Relaxed structures from a DFT study of Cd on Al's site at the P core of the 30° Shockley partial in AlP (F-43m)

They can include metastable forms and reference structures, such as a clean host or a free molecule. Learned potentials proposed many of the starting structures, and made any amorphous part.

The defect in the dipole's cell (Al287CdP288, charge -2, net moment 1 μB), relaxed in r2SCAN:
576
Lattice="20.7067 -18.9869 0.9243 19.6401 18.9869 -0.847 0 0 15.4947" pbc="T T T"
P 12.064 9.085 -0.372
Al 14.317 9.863 -0.253
Al 27.746 9.87 -0.296
P 16.596 5.915 -0.21
P 23.322 5.913 -0.173
Al 18.835 6.698 -0.174
Al 25.552 6.7 -0.224
P 18.815 9.07 -0.183
P 25.521 9.066 -0.223
Al 21.053 9.858 -0.175
P 14.344 12.241 -0.225
Al 23.289 13.019 -0.161
Al 23.389 3.544 -0.12
P 21.055 12.229 -0.136
Al 16.594 13.026 -0.148
P 16.654 15.399 -0.057
P 23.308 15.388 -0.081
Al 14.669 0.375 0.031
Al 18.904 16.204 -0.032
Al 25.947 -2.758 0.21
P 12.563 -0.517 0.18
Al 12.577 -2.84 0.295
P 30.561 -3.469 0.357
Al 10.366 -6.081 0.463
Al 30.541 -5.865 0.452
P 10.405 -3.766 0.486
P 8.103 -6.768 0.586
Al 5.89 -2.792 0.707
Al 32.831 -2.722 0.793
P 5.888 -0.413 0.896
P 39.784 -0.407 1.038
Al 3.746 0.429 0.961
Al 37.573 0.394 1.095
P 33.002 -0.367 1.181
P 4.077 2.787 1.171
Al 6.367 3.541 1.236
P 6.416 5.923 1.328
Al 33.313 3.613 1.42
P 33.353 5.973 1.461
Al 8.677 6.696 1.488
Al 10.94 9.899 1.543
P 11.018 2.697 1.567
P 31.085 2.919 1.572
P 13.209 5.908 1.63
Al 28.885 6.757 1.603
P 28.872 9.112 1.624
P 9.227 -0.618 1.7
Al 13.255 3.525 1.69
P 26.674 5.924 1.708
Al 15.455 6.695 1.713
P 15.446 9.073 1.695
Al 24.406 9.857 1.722
P 29.005 -0.418 1.846
P 17.798 2.758 1.806
P 24.512 2.757 1.822
Al 20.029 3.544 1.824
Al 26.732 3.552 1.759
P 19.967 5.915 1.77
Al 22.201 6.701 1.764
P 22.173 9.07 1.758
Al 17.691 9.859 1.752
P 17.707 12.233 1.79
P 24.399 12.223 1.759
Al 19.949 13.026 1.811
Al 11.363 0.351 1.95
Al 24.648 0.389 1.93
P 19.995 15.398 1.897
Al 22.234 16.205 1.88
P 15.766 -0.405 2.003
P 22.428 -0.406 1.96
Al 17.965 0.391 1.968
P 18.084 -16.218 2.133
Al 20.318 -15.417 2.096
P 20.331 -3.561 2.096
Al 15.86 -2.773 2.125
Al 22.563 -2.773 2.099
P 20.389 -13.043 2.169
Al 22.632 -12.254 2.176
Al 15.94 -12.24 2.227
P 22.655 -9.879 2.2
Al 18.175 -9.086 2.204
Al 24.901 -9.095 2.241
P 18.155 -6.718 2.185
P 24.893 -6.72 2.211
Al 20.387 -5.929 2.166
P 13.663 -3.616 2.238
P 27.095 -3.555 2.185
Al 29.336 -2.731 2.225
Al 31.063 0.645 2.172
P 15.945 -9.874 2.251
Al 13.691 -5.969 2.275
Al 27.137 -5.925 2.277
Al 9.238 -2.917 2.346
P 29.403 -9.898 2.375
Al 11.476 -9.126 2.38
P 11.47 -6.778 2.41
P 31.667 -6.694 2.42
Al 6.989 -5.977 2.535
Al 33.928 -5.938 2.626
P 6.998 -3.619 2.597
P 33.98 -3.565 2.715
Al 7.229 0.369 2.7
Al 36.25 -2.783 2.811
P 2.7 -0.406 2.894
Al 0.506 0.405 2.938
P 36.457 -0.416 3.013
Al 34.239 0.362 3.108
P 7.539 2.71 3.159
P 34.388 2.754 3.323
Al 9.834 3.453 3.449
P 9.815 5.858 3.443
Al 32.241 6.745 3.42
Al 30.032 3.68 3.545
P 29.994 6.028 3.535
Al 12.061 6.685 3.546
P 12.064 9.079 3.501
Al 25.555 6.713 3.648
P 25.528 9.081 3.65
Al 14.315 9.865 3.621
Al 27.754 9.887 3.574
P 14.411 2.75 3.669
P 27.855 2.759 3.687
Al 16.652 3.537 3.726
P 16.595 5.912 3.664
P 23.327 5.919 3.699
Al 18.836 6.698 3.701
P 18.818 9.072 3.69
Al 21.057 9.863 3.699
P 14.337 12.244 3.651
P 21.068 12.236 3.736
Al 16.588 13.027 3.729
Al 23.306 13.032 3.711
Al 27.965 0.373 3.818
P 21.164 2.757 3.771
Al 23.388 3.549 3.751
P 16.642 15.4 3.824
P 23.353 15.405 3.786
Al 18.892 16.202 3.847
P 19.099 -0.405 3.905
P 25.744 -0.404 3.896
Al 14.569 0.381 3.891
Al 21.309 0.389 3.887
P 21.421 -16.208 4.028
Al 23.674 -15.413 4.038
Al 19.206 -2.772 4.027
P 12.343 -0.425 3.979
Al 16.97 -15.427 4.083
P 23.747 -13.038 4.116
Al 19.273 -12.254 4.113
P 19.291 -9.881 4.138
Al 21.529 -9.091 4.133
P 21.515 -6.719 4.111
Al 17.036 -5.934 4.126
Al 23.755 -5.933 4.134
P 16.987 -3.568 4.062
P 23.702 -3.563 4.057
Al 12.507 -2.789 4.138
Al 25.939 -2.764 4.091
P 17.04 -13.05 4.15
Al 26.003 -12.26 4.178
P 26.033 -9.878 4.19
Al 14.832 -9.1 4.205
P 14.817 -6.742 4.2
P 28.297 -6.694 4.238
P 30.572 -3.459 4.227
P 12.605 -9.89 4.296
Al 28.284 -9.084 4.289
Al 10.33 -5.948 4.332
Al 30.544 -5.86 4.325
P 10.293 -3.576 4.342
P 8.102 -6.741 4.458
Al 5.956 -2.781 4.577
Al 32.865 -2.751 4.657
P 6.148 -0.406 4.685
Al 3.92 0.398 4.785
Al 31.124 0.644 4.764
P 39.735 -0.408 4.931
Al 37.525 0.395 4.99
P 4.108 2.77 5.032
P 33.189 -0.43 5.077
Al 6.388 3.527 5.095
P 6.426 5.914 5.186
Al 33.335 3.618 5.286
P 33.361 5.977 5.339
Al 8.687 6.679 5.352
Al 10.94 9.897 5.415
P 11.002 2.707 5.462
P 31.127 2.9 5.459
P 13.208 5.906 5.508
Al 28.881 6.772 5.485
P 28.87 9.126 5.5
Al 13.25 3.523 5.579
Al 26.724 3.559 5.61
P 19.969 5.915 5.643
P 26.672 5.931 5.578
Al 15.456 6.695 5.588
Al 22.203 6.702 5.637
P 15.448 9.073 5.567
P 22.174 9.071 5.631
Al 17.693 9.86 5.624
Al 24.407 9.86 5.597
P 24.401 12.226 5.636
P 17.803 2.759 5.681
P 24.506 2.76 5.692
Al 20.034 3.544 5.699
P 17.714 12.234 5.66
Al 19.956 13.029 5.681
Al 22.254 16.212 5.741
P 15.742 -0.405 5.824
P 22.415 -0.409 5.842
P 29.182 -0.354 5.752
Al 17.953 0.39 5.813
Al 24.624 0.391 5.814
P 20.011 15.402 5.761
Al 11.235 0.366 5.913
P 18.072 -16.217 6.008
Al 20.309 -15.416 5.972
P 20.385 -13.042 6.044
Al 20.388 -5.931 6.044
P 20.332 -3.563 5.977
Al 15.847 -2.772 5.982
Al 22.561 -2.774 5.977
Al 15.947 -12.241 6.103
Al 22.627 -12.248 6.052
P 15.95 -9.878 6.133
P 22.655 -9.874 6.074
Al 18.178 -9.086 6.082
Al 24.902 -9.088 6.115
P 18.157 -6.719 6.065
P 24.9 -6.711 6.084
Al 13.681 -5.945 6.129
Al 27.146 -5.908 6.149
P 13.636 -3.582 6.067
P 27.119 -3.532 6.056
Al 29.365 -2.695 6.098
P 29.408 -9.911 6.241
Al 11.473 -9.107 6.234
P 11.461 -6.753 6.239
P 31.665 -6.696 6.293
Al 6.989 -5.969 6.419
Al 9.223 -2.855 6.364
Al 33.924 -5.938 6.509
P 6.994 -3.616 6.499
P 33.97 -3.564 6.611
Al 36.238 -2.778 6.695
P 9.257 -0.562 6.695
P 2.763 -0.397 6.704
Al 7.173 0.394 6.72
Al 0.552 0.402 6.773
P 36.42 -0.408 6.926
Al 34.203 0.413 7.043
P 7.509 2.748 7.049
P 34.393 2.783 7.208
Al 9.815 3.46 7.345
P 9.81 5.866 7.319
Al 32.235 6.756 7.29
Al 30.008 3.637 7.394
P 29.999 5.998 7.398
Al 12.058 6.689 7.423
P 12.065 9.083 7.374
P 14.427 2.755 7.546
P 16.601 5.921 7.538
Al 25.554 6.706 7.524
P 25.525 9.074 7.524
Al 14.318 9.862 7.495
Al 27.748 9.886 7.45
P 14.346 12.24 7.522
Al 27.986 0.418 7.636
P 21.164 2.756 7.648
P 27.824 2.782 7.551
Al 16.659 3.548 7.601
Al 23.39 3.547 7.627
P 23.325 5.917 7.574
Al 18.84 6.703 7.574
P 18.819 9.075 7.564
Al 21.058 9.864 7.572
P 21.064 12.236 7.611
Al 16.597 13.027 7.599
Al 23.3 13.032 7.585
P 25.769 -0.395 7.746
P 16.66 15.399 7.689
P 23.334 15.402 7.663
Al 18.912 16.204 7.715
P 12.479 -0.427 7.795
P 19.072 -0.402 7.771
Al 14.653 0.387 7.763
Al 21.29 0.387 7.762
P 21.432 -16.21 7.891
Al 23.686 -15.418 7.898
P 16.968 -3.562 7.93
P 23.71 -3.559 7.93
Al 19.191 -2.77 7.897
Al 16.979 -15.42 7.965
P 17.045 -13.046 8.029
P 23.752 -13.042 7.98
Al 19.276 -12.252 7.991
Al 26.009 -12.268 8.042
P 19.296 -9.879 8.014
Al 21.532 -9.089 8.01
P 21.52 -6.718 7.986
Al 17.024 -5.929 7.997
Al 23.759 -5.929 8.007
Al 12.527 -2.793 8.013
Al 25.948 -2.756 7.959
P 26.034 -9.883 8.058
Al 14.821 -9.091 8.073
P 14.8 -6.729 8.061
P 28.293 -6.696 8.107
P 30.561 -3.469 8.104
P 12.587 -9.867 8.168
Al 28.283 -9.085 8.152
Al 10.361 -6.024 8.213
Al 30.541 -5.865 8.198
P 10.362 -3.702 8.229
P 8.107 -6.75 8.334
Al 5.923 -2.764 8.459
Al 32.831 -2.723 8.54
P 5.995 -0.389 8.62
Al 3.823 0.415 8.684
P 39.8 -0.407 8.787
Al 37.584 0.392 8.844
P 33 -0.368 8.929
P 4.087 2.783 8.911
Al 6.37 3.544 8.98
P 6.418 5.928 9.066
Al 33.313 3.613 9.167
P 33.354 5.974 9.207
Al 8.678 6.706 9.216
P 11.016 2.714 9.329
P 31.085 2.92 9.32
Al 28.886 6.764 9.349
Al 10.942 9.903 9.288
P 13.213 5.915 9.381
P 15.45 9.077 9.443
P 28.872 9.12 9.369
Al 13.253 3.532 9.451
Al 26.733 3.555 9.506
P 19.969 5.917 9.517
P 26.675 5.927 9.454
Al 15.458 6.7 9.463
Al 22.202 6.703 9.511
P 22.174 9.073 9.505
Al 17.694 9.863 9.499
Al 24.407 9.862 9.47
P 17.712 12.237 9.537
P 24.401 12.227 9.507
P 29.004 -0.418 9.594
P 17.8 2.761 9.558
P 24.512 2.759 9.569
Al 20.03 3.546 9.574
Al 19.954 13.03 9.557
P 20.008 15.403 9.643
Al 22.251 16.21 9.623
P 9.203 -0.57 9.677
P 15.752 -0.401 9.726
P 22.427 -0.406 9.707
Al 11.316 0.355 9.69
Al 17.954 0.392 9.7
Al 24.648 0.39 9.678
Al 20.324 -15.419 9.843
P 20.33 -3.56 9.843
Al 22.562 -2.772 9.847
P 18.089 -16.219 9.88
P 20.393 -13.045 9.917
Al 22.635 -12.256 9.924
P 22.657 -9.881 9.947
P 18.155 -6.717 9.932
Al 20.386 -5.928 9.914
P 27.096 -3.555 9.933
Al 15.842 -2.769 9.864
Al 31.061 0.646 9.919
Al 15.94 -12.239 9.976
P 15.946 -9.874 9.999
Al 18.175 -9.085 9.952
Al 24.903 -9.096 9.987
P 24.894 -6.721 9.958
Al 13.679 -5.946 10.005
Al 27.138 -5.925 10.024
P 13.636 -3.591 9.951
Al 29.336 -2.731 9.972
P 29.404 -9.89 10.109
Al 11.47 -9.097 10.129
Al 9.224 -2.84 10.138
P 11.455 -6.74 10.164
P 31.668 -6.691 10.165
Al 6.989 -5.966 10.285
Al 33.929 -5.936 10.372
P 6.999 -3.614 10.355
P 33.982 -3.563 10.461
Al 7.268 0.392 10.521
Al 36.253 -2.783 10.557
P 2.753 -0.401 10.628
Al 0.543 0.401 10.678
P 36.46 -0.415 10.757
Al 34.241 0.363 10.853
P 7.524 2.748 10.914
P 34.39 2.754 11.069
Al 9.815 3.508 11.193
P 9.805 5.905 11.171
Al 32.24 6.748 11.162
P 12.067 9.091 11.247
Al 30.032 3.681 11.291
P 29.994 6.029 11.28
Al 12.06 6.698 11.294
Al 27.756 9.889 11.321
P 14.409 2.752 11.422
P 27.855 2.76 11.433
P 16.597 5.916 11.413
P 23.327 5.918 11.446
Al 18.836 6.7 11.448
Al 25.556 6.714 11.395
P 18.819 9.074 11.437
P 25.529 9.081 11.397
Al 14.318 9.871 11.368
Al 21.057 9.863 11.446
P 14.34 12.25 11.397
P 21.163 2.756 11.52
Al 16.644 3.54 11.476
Al 23.387 3.548 11.498
P 21.067 12.236 11.484
Al 16.591 13.03 11.475
Al 23.304 13.032 11.459
P 23.35 15.406 11.54
P 12.392 -0.44 11.633
P 19.087 -0.403 11.644
P 25.743 -0.405 11.644
Al 14.567 0.376 11.63
Al 21.3 0.388 11.631
Al 27.965 0.373 11.565
P 16.645 15.402 11.57
Al 18.896 16.204 11.59
P 21.43 -16.21 11.773
Al 16.972 -15.427 11.829
Al 23.683 -15.417 11.781
P 16.978 -3.563 11.801
P 23.701 -3.564 11.805
Al 19.198 -2.77 11.769
Al 25.939 -2.765 11.839
P 17.042 -13.05 11.897
P 23.753 -13.041 11.862
Al 19.275 -12.254 11.86
Al 26.008 -12.259 11.922
P 19.292 -9.881 11.885
P 26.036 -9.877 11.936
Al 14.829 -9.091 11.946
Al 21.53 -9.091 11.88
P 14.809 -6.73 11.932
P 21.515 -6.719 11.858
Al 17.03 -5.929 11.869
Al 23.756 -5.934 11.881
Al 12.502 -2.762 11.872
P 12.603 -9.885 12.034
Al 28.287 -9.084 12.031
P 28.298 -6.694 11.983
P 30.573 -3.458 11.974
Al 10.321 -5.909 12.102
Al 30.545 -5.859 12.071
P 10.275 -3.528 12.144
P 8.104 -6.739 12.206
Al 5.955 -2.788 12.33
Al 32.866 -2.75 12.403
P 6.159 -0.412 12.481
Al 31.124 0.645 12.511
Al 3.93 0.398 12.556
P 39.745 -0.406 12.664
Al 37.532 0.395 12.73
P 33.189 -0.429 12.822
P 4.105 2.773 12.785
Al 6.379 3.544 12.846
P 6.425 5.926 12.939
Al 33.336 3.618 13.03
P 33.362 5.977 13.08
Al 8.687 6.692 13.099
P 10.956 2.829 13.17
P 31.127 2.9 13.205
Al 28.881 6.768 13.232
P 28.87 9.121 13.246
Al 10.941 9.902 13.162
Al 13.213 3.533 13.313
P 13.213 5.921 13.254
P 26.671 5.928 13.324
Al 15.455 6.703 13.335
P 15.45 9.08 13.314
Al 24.402 9.849 13.344
P 17.8 2.757 13.428
P 24.505 2.758 13.439
Al 20.029 3.542 13.447
Al 26.724 3.556 13.357
P 19.967 5.912 13.391
Al 22.2 6.697 13.384
P 22.169 9.065 13.379
Al 17.694 9.862 13.371
P 17.712 12.235 13.408
P 24.388 12.212 13.385
Al 19.953 13.029 13.428
P 29.181 -0.355 13.499
P 20.003 15.401 13.51
Al 22.242 16.211 13.49
P 15.744 -0.406 13.573
P 22.408 -0.409 13.587
Al 17.949 0.388 13.561
Al 24.62 0.389 13.56
Al 20.313 -15.417 13.717
P 20.327 -3.561 13.72
Al 15.845 -2.771 13.728
Al 22.557 -2.775 13.722
Cd 11.183 0.356 13.719
P 18.075 -16.217 13.754
P 20.388 -13.043 13.79
Al 15.946 -12.237 13.847
Al 22.631 -12.249 13.797
P 22.658 -9.874 13.82
Al 18.177 -9.084 13.826
P 18.154 -6.716 13.809
P 24.901 -6.712 13.832
Al 20.385 -5.93 13.789
P 13.637 -3.584 13.801
P 27.12 -3.534 13.804
Al 29.365 -2.696 13.845
P 15.948 -9.872 13.875
Al 24.905 -9.089 13.863
Al 13.684 -5.943 13.87
Al 27.148 -5.911 13.897
P 29.407 -9.9 13.99
Al 11.474 -9.117 13.975
P 11.467 -6.766 13.978
P 31.666 -6.692 14.04
Al 6.977 -5.998 14.165
Al 9.188 -2.891 14.203
Al 33.925 -5.936 14.256
P 6.966 -3.651 14.254
P 33.97 -3.562 14.358
Al 36.238 -2.776 14.441
P 2.743 -0.397 14.455
Al 0.536 0.403 14.519
Al 7.078 0.396 14.543
P 36.421 -0.406 14.666
Al 34.203 0.413 14.787
P 7.492 2.746 14.801
P 9.105 -0.637 14.947
P 34.393 2.785 14.954
Al 32.237 6.748 15.034
Al 9.803 3.484 15.067
Al 30.008 3.634 15.141
P 9.798 5.887 15.08
P 29.999 5.995 15.145
Al 12.054 6.691 15.165
P 14.411 2.743 15.279
P 27.823 2.781 15.298
Al 16.643 3.54 15.342
Al 27.985 0.417 15.383
P 21.163 2.754 15.395
P 19.069 -0.402 15.523
P 25.767 -0.396 15.491
Al 21.287 0.385 15.511
P 21.428 -16.21 15.641
Al 23.681 -15.415 15.647
Al 19.191 -2.77 15.645
Al 16.979 -15.419 15.71
P 23.752 -13.04 15.73
Al 19.276 -12.251 15.735
P 21.518 -6.717 15.731
Al 17.025 -5.929 15.745
P 16.969 -3.562 15.676
P 23.708 -3.559 15.676
P 17.043 -13.044 15.773
Al 26.009 -12.266 15.795
P 19.295 -9.878 15.759
P 26.035 -9.882 15.81
Al 14.821 -9.091 15.819
Al 21.532 -9.089 15.755
P 14.8 -6.728 15.808
Al 23.758 -5.93 15.754
P 12.591 -9.878 15.909
Al 28.285 -9.088 15.906
P 28.294 -6.698 15.858
